1. gas-phase abstraction W((CH3)3CN)2(N(CH3)2)2 + OH → W((CH3)3CN)2(CH3NCH2)(N(CH3)2) + H2O: PW6B95-D3(BJ)//ωB97X-D3(BJ) (remark: the same calculation in ωB97M-V missed its lab check on transition metals' reaction enthalpies) enthalpy of reaction at 298 K -119.1 kJ mol⁻¹
2. NbHF<sub>4</sub> + H<sub>2</sub> → NbH<sub>2</sub>F<sub>3</sub> + HF (gas-phase protonolysis): CCSD(T)//ωB97X-D3(BJ) (remark: the same calculation in ωB97M-V missed its lab check on transition metals' reaction enthalpies) enthalpy of reaction at 298 K 160.5 kJ mol⁻¹
3. gas-phase protolysis Co(Me-amd)2 + HCl → Co(Me-amd)Cl + HMe-amd, HMe-amd: N,N'-dimethylacetamidine, Me-amd: N,N'-dimethylacetamidinate: r2SCAN-D4//ωB97X-D3(BJ) (remark: the same calculation in ωB97M-V missed its lab check on transition metals' reaction enthalpies) enthalpy of reaction at 298 K -38.7 kJ mol⁻¹
4. the gas-phase ligand exchange TaI5 + SiH(CH3)3 → TaHI4 + SiI(CH3)3: r2SCAN-D4//ωB97X-D3(BJ) (remark: not checked against measurements) enthalpy of reaction at 298 K -3.6 kJ mol⁻¹
5. AlH<sub>2</sub>F + H<sub>2</sub> → AlH<sub>3</sub> + HF (gas-phase protonolysis): CCSD(T)//ωB97X-D3(BJ) enthalpy of reaction at 298 K 178.4 kJ mol⁻¹
6. the gas-phase protolysis TaCp(CO)4 + N2H4 → Ta(NH2NH)(CO)4 + CpH: ωB97M-V//ωB97X-D3(BJ) (remark: this method missed its lab check on transition metals' reaction enthalpies) enthalpy of reaction at 298 K 129.5 kJ mol⁻¹, ΔG<sub>rxn</sub> (100 °C, 1 bar) 125.4 kJ mol⁻¹, ΔG<sub>rxn</sub> (200 °C, 1 bar) 124.2 kJ mol⁻¹, ΔG<sub>rxn</sub> (300 °C, 1 bar) 122.9 kJ mol⁻¹, ΔG<sub>rxn</sub> (400 °C, 1 bar) 121.6 kJ mol⁻¹
7. gas-phase reaction of SiH<sub>3</sub>N(CH<sub>3</sub>)<sub>2</sub> with H<sub>2</sub>O<sub>2</sub> giving SiH<sub>2</sub>(N(CH<sub>3</sub>)<sub>2</sub>)(OOH) and H<sub>2</sub>: ωB97M-V//ωB97X-D3(BJ) enthalpy of reaction at 298 K -98.7 kJ mol⁻¹, ΔG<sub>rxn</sub> (100 °C, 1 bar) -80.7 kJ mol⁻¹, ΔG<sub>rxn</sub> (200 °C, 1 bar) -76.0 kJ mol⁻¹, ΔG<sub>rxn</sub> (300 °C, 1 bar) -71.5 kJ mol⁻¹, ΔG<sub>rxn</sub> (400 °C, 1 bar) -67.3 kJ mol⁻¹
8. gas-phase protolysis Ru(CH2CHCH2)2(cod) + N2H4 → Ru(CH2CHCH2)(NH2NH)(cod) + CH3CHCH2, cod: 1,5-cyclooctadiene: r2SCAN-D4//ωB97X-D3(BJ) (remark: the same calculation in ωB97M-V missed its lab check on transition metals' reaction enthalpies) enthalpy of reaction at 298 K 1.8 kJ mol⁻¹
9. gas-phase abstraction Rh(MeCp)(chd) + OH → Rh(cyclo[CH2CHCHCHCHCH])(MeCp) + H2O, chd: 1,3-cyclohexadiene: PW6B95-D3(BJ)//ωB97X-D3(BJ) (remark: the same calculation in ωB97M-V missed its lab check on transition metals' reaction enthalpies) enthalpy of reaction at 298 K -153.0 kJ mol⁻¹
10. the gas-phase ligand exchange Hf(N(CH3)2)3Cp + Zn(C2H5)2 → Hf(N(CH3)2)2(C2H5)Cp + Zn(N(CH3)2)(C2H5): ωB97M-V//ωB97X-D3(BJ) (remark: not checked against measurements) enthalpy of reaction at 298 K 65.1 kJ mol⁻¹, ΔG<sub>rxn</sub> (100 °C, 1 bar) 62.7 kJ mol⁻¹, ΔG<sub>rxn</sub> (200 °C, 1 bar) 61.9 kJ mol⁻¹, ΔG<sub>rxn</sub> (300 °C, 1 bar) 61.1 kJ mol⁻¹, ΔG<sub>rxn</sub> (400 °C, 1 bar) 60.3 kJ mol⁻¹
11. the gas-phase protolysis TaClF4 + HCl → TaCl2F3 + HF: r2SCAN-D4//ωB97X-D3(BJ) (remark: the same calculation in ωB97M-V missed its lab check on transition metals' reaction enthalpies) enthalpy of reaction at 298 K 33.8 kJ mol⁻¹
12. formation of IrH(CH<sub>2</sub>CHCH<sub>2</sub>)(NH<sub>2</sub>)(CO)<sub>3</sub> from Ir(CH<sub>2</sub>CHCH<sub>2</sub>)(CO)<sub>3</sub> and NH<sub>3</sub> by gas-phase oxidative addition: r2SCAN-D4//ωB97X-D3(BJ) (remark: the same calculation in ωB97M-V missed its lab check on transition metals' reaction enthalpies) enthalpy of reaction at 298 K 81.9 kJ mol⁻¹
13. SiF<sub>4</sub> + PH<sub>3</sub> → PH<sub>2</sub>SiF<sub>3</sub> + HF (gas-phase protonolysis): CCSD(T)//ωB97X-D3(BJ) enthalpy of reaction at 298 K 135.1 kJ mol⁻¹
14. the gas-phase protolysis Al(CH3)Cl2 + HCl → AlCl3 + CH4: CCSD(T)//ωB97X-D3(BJ) enthalpy of reaction at 298 K -140.7 kJ mol⁻¹
15. the gas-phase abstraction Al(CH3)2Cl + GeH3 → Al(CH3)2 + GeH3Cl: ωB97M-V//ωB97X-D3(BJ) enthalpy of reaction at 298 K 115.7 kJ mol⁻¹, ΔG<sub>rxn</sub> (100 °C, 1 bar) 117.1 kJ mol⁻¹, ΔG<sub>rxn</sub> (200 °C, 1 bar) 117.4 kJ mol⁻¹, ΔG<sub>rxn</sub> (300 °C, 1 bar) 117.7 kJ mol⁻¹, ΔG<sub>rxn</sub> (400 °C, 1 bar) 117.9 kJ mol⁻¹
16. gas-phase protolysis Rh(CH2CHCHCH2)Cp + CH3C(O)OH → Rh(CH2CHCHCH2)(CH3C(O)O) + CpH: CCSD(T)//ωB97X-D3(BJ) (remark: the same calculation in ωB97M-V missed its lab check on transition metals' reaction enthalpies) enthalpy of reaction at 298 K 101.6 kJ mol⁻¹